DFT results

compound & symmetry & method & result \\
\hline
LaYAgGa & F-43m & DFT (r2SCAN) & reflectance at 450 nm 55 %; reflectance at 550 nm 52 %; reflectance at 633 nm 50 %; reflectance at 650 nm 51 % \\
Cs3U3NpS8 & R-3m & r²SCAN+rVV10 & site-resolved magnetic moment (U) 2.37 μB; site-resolved magnetic moment (Np) 3.59 μB \\
Mn2VF8 & I-42m & r²SCAN+U & n-type DOS effective mass 5.0 m_0; N_c at 300 K 2.8e+20 cm^-3; energy difference from the first conduction band to the next with the same spin 0.74 eV; absolute energy difference between the majority- and minority-spin conduction band edges 1.57 eV; valence-band hole effective mass 3.4 m_0; valence-band density-of-states effective mass 5.8 m_0 \\
Sc4CoCu2Al & R-3m & DFT (r2SCAN) & real part of the dielectric function at 633 nm 1.0; imaginary permittivity ε″ at 633 nm 13 \\
ScFe4In & F-43m & DFT (r2SCAN) & free-carrier plasma frequency 3.11 eV; √⟨v_F²⟩ 2.55 ×10⁵ m/s; ρλ 16.4 ×10⁻¹⁶ Ω m²; charge-current spin polarization P_j 58 % \\
Ni7Cu3 & C2/m & DFT (r2SCAN) & V/N 10.7 Å^3/atom \\
C7H12Cl6N6O6 & C2 & r²SCAN+rVV10 & electron effective mass m* 2.70 m_0 \\
NiIrSn2 & Pnnm & DFT (r2SCAN) & ratio of absorption cross-section to particle volume for a small sphere suspended in water at wavelengths of 400 to 700 nm 19 μm²/μm³; ratio of absorption cross-section to particle volume for a small sphere suspended in water at wavelengths of 700 to 1350 nm 6.4 μm²/μm³ \\
Ag3NbCl8 & C222 & hybrid DFT (HSE06) & calculated E_g 1.95 eV \\
Li2Ag2ZnF6 & C2/m & r²SCAN+SOC & spin splitting of the valence band 0.00 meV; coefficient α of the SOC-induced valence-band spin splitting 0.00 eV Å; conduction-band spin splitting 0.00 meV; conduction-band spin-splitting coefficient α 0.00 eV Å \\
Ta3WMo2 & P4/mmm & DFT (r2SCAN) & real part of the dielectric function at 633 nm -3.1; imaginary permittivity ε″ at 633 nm 15 \\
Mg2Pd4Cu2B & I4/mmm & DFT (r2SCAN) & unscreened Drude ħω_p 4.94 eV; lowest principal unscreened plasma frequency 4.61 eV; energy of the lowest plasmon mode 13.15 eV; localised surface plasmon Q factor (−ε_1/ε_2) for 633 nm light 0.36; solar absorptivity of the opaque material 36 %; luminous transmittance of a 10 nm thick film 29 % \\
La3PdGa10 & Pmmm & DFT (r2SCAN) & per-atom electron population of the occupied Ga(4s) states 1.0; gallium 4s band centre (filled states only, Fermi level at zero) -6.82 eV; per-atom electron population of the occupied Ga(4p) states 2.1; gallium 4p band centre (filled states only, Fermi level at zero) -3.05 eV \\
Sc2Ni2Pd & P4/mbm & DFT (r2SCAN) & scandium electric field gradient (V_zz) 2.04 ×10²¹ V/m²; Sc quadrupolar asymmetry parameter η_Q 0.72; absolute value of the nuclear quadrupole coupling constant of scandium 10.8 MHz; highest NQR transition frequency for Sc 2.19 MHz; nickel electric field gradient (V_zz) 5.90 ×10²¹ V/m²; Ni quadrupolar asymmetry parameter η_Q 0.26 \\
Cs2H2P2O7 & C2/c & DFT (r2SCAN) & elastic constant C11 35.2 GPa; elastic constant C12 14.1 GPa; elastic constant C13 14.0 GPa; elastic constant C22 60.8 GPa; elastic constant C23 20.1 GPa; elastic constant C33 37.8 GPa \\
RhPd2Al2 & Cmmm & DFT (r2SCAN) & rhodium electric field gradient (V_zz) 1.99 ×10²¹ V/m²; Rh quadrupolar asymmetry parameter η_Q 0.41; palladium electric field gradient (V_zz) 2.10 ×10²¹ V/m²; Pd quadrupolar asymmetry parameter η_Q 0.72; absolute value of the nuclear quadrupole coupling constant of palladium 33.5 MHz; highest NQR transition frequency for Pd 9.26 MHz \\